Simulation summary

Within GW (G₀W₀@r2SCAN), Zn3STe2 (space group C222) is found to have a calculated largest energy gap near the Fermi level of 1.334 eV and a calculated energy gap between occupied and unoccupied states of 1.334 eV.
Within HSE06, a (010) surface slab of Al5P3As2 (thickness ≈ 8 Å, indexed as {110} in the underlying cubic cell, Sb substituted for the outermost As) is found to have an EA of 4.16 eV.
Mg substituting for Zn (site 2 of 3) in La2Zn4Al3Si (space group C222) (1 in 12) was studied in r2SCAN, where its DOS near EF (about ±0.4 eV) equals 0.272 states/eV per atom.
Within HSEsol, the (110) surface of ScAu (space group Pm-3m) (9.5 Å film) is found to have a DOS near EF (about ±0.2 eV) of 0.683 states/eV per atom.
A neutral missing Li atom (VLi) (site 1 of 4) in Li4CuCl5 (space group R3m, no. 160) (relative to the pure elements, supercell of 40 atoms) was studied in PBEsol, where its E_form equals 3.55 eV.
Mg2La3B (space group P2/m, no. 10) was studied in SevenNet-0 (machine-learned potential), where its volume equals 29.3 A^3/atom.
Within LDA, the CrGe(10-10) surface (space group P6/mmm, no. 191) (film thickness 5.7 Å) is found to have a DOS near EF (about ±0.2 eV) of 1.133 states/eV per atom, a degree of spin polarisation around EF of 32.00 % and a maximum local spin moment of 2.604 μ_B.
Within PBEsol, the (100) surface of La2NiAl4Ge2 (space group I4/mmm) (6.3 Å film) is found to have a DOS near EF (about ±0.2 eV) of 0.460 states/eV per atom.